DFT results

Formula & Space group & Case & Method & Remark & ΔEf [eV atom⁻¹] & lab value \\
\hline
TaWN₂ & Pc, monoclinic & - & DFT-PBEsol & - & -0.82 & - \\
Na₃GaH₆ & Fm-3m, cubic & - & DFT-r2SCAN & - & -0.10 & - \\
Nb₆PtAl & Pm-3, cubic & - & DFT-HSE06 & doubtful: it includes the strain energy of another functional's geometry & -0.40 & - \\
VSnSSe₃ & Pm, monoclinic & isolated sheet, layer number N = 1 & HSE06+D3(BJ) & doubtful: it includes the strain energy of another functional's geometry & -0.49 & - \\
BaSrSn₂N₄ & I-4, tetragonal & - & SCAN & doubtful: it includes the strain energy of another functional's geometry & -0.41 & - \\
Cr₁₂Pd₃Rh & Fm-3, cubic & - & PET-OMat-S (machine-learned potential) & - & 0.19 & - \\
BaRhCu₂ & R3m, rhombohedral & - & DFT-PBEsol & - & -0.06 & - \\
Rh₂Pt₇ & P-31m, trigonal & - & PET-MAD-S 1.6 (machine-learned potential) & - & -0.03 & - \\
Al₃In₂NAs₃Sb & Cm, monoclinic & - & PET-OMAD-S (machine-learned potential) & - & -0.25 & - \\
Ta5WPt2 & P-4m2 & - & DFT-r2SCAN & - & -0.38 & - \\
Cd₂MgZn₅Te₈ & Cm, monoclinic & - & DFT-r2SCAN & - & -0.62 & - \\
Ba₂Mg₂Au₂Si₃Ge & C2, monoclinic & - & MS2 & doubtful: it includes the strain energy of another functional's geometry & -0.44 & - \\
Mn₃Fe₈Si₅ & Pm-3m, cubic & - & TM & - & -0.50 & - \\
Zr₂TiS₆ & C2/m, monoclinic & - & DFT (LDA) & doubtful: it includes the strain energy of another functional's geometry & -1.59 & - \\
YMn₃Al₂Ga₂O₁₂ & C2/m, monoclinic & - & DFT-HSE06 & not the ground state & -2.44 & - \\
Cs₂SrSn₂S₄ & C2/m, monoclinic & - & DFT-PBEsol & - & -1.15 & - \\
Y2CBrCl & P1 & - & DFT (LDA) & doubtful: it includes the strain energy of another functional's geometry & -1.73 & - \\
In3Ga5As7Sb & Pm & - & MACE-MPA-0+D3(BJ) (machine-learned potential) & - & -0.20 & - \\
IrB & Cmcm, orthorhombic & - & DFT-PBEsol & - & -0.21 & - \\
BaSr3Si6 & Amm2 & - & DFT (LDA) & doubtful: it includes the strain energy of another functional's geometry & -0.53 & - \\
Zr₃Pd₄Sb₂As₂ & I-42m, tetragonal & - & DFT-HSE06 & - & -0.93 & - \\
TaSiTe & P4/nmm, tetragonal & - & PET-OMat-S (machine-learned potential) & doubtful: it includes the strain energy of another functional's geometry & -0.37 & - \\
As₂Se₃ & Pnma, orthorhombic & - & DFT-HSE06 & - & -0.10 & As2Se3 (phase not stated): formation enthalpy -103 kJ/mol (single crystal, 298.15 K, uncertainty 21 kJ/mol, direct synthesis calorimetry) \\
CaIrGaAl & R3m, rhombohedral & - & MACE-MPA-0 (machine-learned potential) & - & -0.61 & - \\
ScZrFeSi2 & C2/m & - & DFT (LDA) & doubtful: it includes the strain energy of another functional's geometry & -0.92 & - \\
Ba₃Ga₂ & C2/c, monoclinic & - & DFT-PBEsol & - & -0.34 & - \\
NaPdTl₂F₆ & I4/mmm, tetragonal & - & DFT-HSE06 & doubtful: it includes the strain energy of another functional's geometry & -1.82 & - \\
Y₂Ni₃ & Cmce, orthorhombic & - & PET-OMat-S (machine-learned potential) & - & -0.42 & - \\
Hf₂ZrNbS₈ & Pm, monoclinic & - & PET-MAD-S 1.6 (machine-learned potential) & doubtful: it includes the strain energy of another functional's geometry & -1.65 & - \\
Mg₃Zr₂ & R-3m, rhombohedral & - & DFT-PBEsol & - & 0.03 & - \\
LuAuSi & P-6m2 & - & DFT-r2SCAN & - & -0.83 & - \\
ScNiSn & P-62m & - & r²SCAN+rVV10 & - & -0.69 & - \\